Nd₃Co₃Ga (Cmcm) was studied in r2SCAN meta-GGA, where its net moment without 4f moments equals 0.00 μB per formula unit.
Within r2SCAN+rVV10, Cs2Er2PuS6 (C2/m) is found to have a net moment without 4f moments of 0.00 μB per formula unit.
Within r2SCAN meta-GGA, Dy₂Fe₁₇C₃ (R3̄m) is found to have a net moment without 4f moments of 41.85 μB per formula unit, a magnetisation without 4f moments of 1.78 T and a spin polarisation at Fermi level percent without 4f moments of 37.
Within r2SCAN meta-GGA, Na₂DyPuO₆ (R3) is found to have a net moment without 4f moments of 0.00 μB per formula unit.
Tl2Ho2USe6 (C2/m) was studied in r2SCAN+rVV10, where its net moment without 4f moments equals 0.00 μB per formula unit.
Sm₅Nb₂O₁₂ (C2/m) was studied in r2SCAN meta-GGA, where its net moment without 4f moments equals 0.00 μB per formula unit.
Ba₂PrRuO₆ (Fm3̄m) was studied in r2SCAN meta-GGA, where its net moment without 4f moments equals 0.00 μB per formula unit.
Ra₂DyCu₂CoO₇ (Pmmm) was studied in r2SCAN+U, where its net moment without 4f moments equals 0.00 μB per formula unit.
Within r2SCAN meta-GGA, BaSm₂FeS₅ (I4/mcm) is found to have a net moment without 4f moments of 0.00 μB per formula unit.
Tm₅Sb₃ (P6₃/mcm) was studied in r2SCAN+rVV10, where its net moment without 4f moments equals 0.74 μB per formula unit, its magnetisation without 4f moments equals 0.042 T and its spin polarisation at Fermi level percent without 4f moments equals -7.
Within r2SCAN meta-GGA, Er2Fe12P7 (Pm) is found to have a net moment without 4f moments of 3.83 μB per formula unit, a magnetisation without 4f moments of 0.17 T and a spin polarisation at Fermi level percent without 4f moments of -3.
τ-phase Tm₂Ni₂₁B₆ was studied in r2SCAN meta-GGA, where its net moment without 4f moments equals 1.01 μB per formula unit, its magnetisation without 4f moments equals 0.040 T and its spin polarisation at Fermi level percent without 4f moments equals -12.
Within r2SCAN meta-GGA, NdMnAsO (P4/nmm) is found to have a net moment without 4f moments of 0.00 μB per formula unit.
Tm₂Mn₃Si₅ (P4/mnc) was studied in r2SCAN meta-GGA, where its net moment without 4f moments equals 1.68 μB per formula unit, its magnetisation without 4f moments equals 0.13 T and its spin polarisation at Fermi level percent without 4f moments equals 12.
Within r2SCAN meta-GGA, Pr₇Ni₂Si₅ (Pnma) is found to have a net moment without 4f moments of 1.24 μB per formula unit, a magnetisation without 4f moments of 0.042 T and a spin polarisation at Fermi level percent without 4f moments of 28.
Nd₃PuN₄ (P2/c) was studied in r2SCAN meta-GGA, where its net moment without 4f moments equals 0.00 μB per formula unit.